DFT results

DFT-r2SCAN run on ZrIrPtIn (I-4m2) finished: perceptual lightness L* = 79, color coordinate a* = 0.00, b* value = 1, C* (CIELAB color) = 1